[r²SCAN+rVV10] fluorinated α-Al2O3(0001), with 15.3 F per nm², ligand transfer F* + HCl → Cl* + HF, which hands Cl to a top Al atom (originally bonded to 3 O and 3 F), 1.37 nm² cell: Cl-Al distance of the newly formed bond in the product = 2.19 Å